Within HSE06, MgBe<sub>2</sub>Sb<sub>2</sub> (magnesium beryllium antimonide) (P-3m1, No. 164) is found to have a density of states within about 0.2 eV of the Fermi energy of 0.042 states/eV per atom.
Within r²SCAN, Pb<sub>3</sub>SnSe<sub>4</sub> (lead tin selenide) (Cmmm, No. 65) is found to have a density of 7.569 g/cm³, a mean NN distance of 3.055 angstrom, a cell parameter a of 8.688 angstrom, a unit cell dimension b of 12.28 angstrom, a unit cell dimension c of 4.342 angstrom and a ⟨d<sub>NN</sub>⟩ (Pb site, 6-fold coordination) of 3.082 angstrom.
BaCdOSe (P6<sub>3</sub>mc, No. 186) was studied in r²SCAN, where its mean atomic volume equals 25 Å³ per atom.
Within GAM, RbPN<sub>2</sub> (Fd-3m, No. 227) is found to have a mean atomic volume of 13 Å³ per atom.
In<sub>4</sub>SiGe<sub>3</sub>P<sub>4</sub> (Cm, No. 8) was studied in r²SCAN, where its mean atomic volume equals 25 Å³ per atom.
Within PBEsol, Sc<sub>3</sub>CuO<sub>6</sub> (scandium copper oxide) (P-1, No. 2) (biaxially strained by +3% in the (010) plane, cell otherwise fixed) is found to have a lowest q = 0 optical phonon frequency ν<sub>opt</sub> (minus sign if imaginary) of 144.9 cm^-1.
PbGe<sub>2</sub> (lead germanide) (I4<sub>1</sub>/amd, No. 141) was studied in r²SCAN, where its formation energy per atom equals 0.2 eV per atom.
AgAlSTe (Cc, No. 9) was studied in PBEsol, where its mean atomic volume equals 25 Å³ per atom.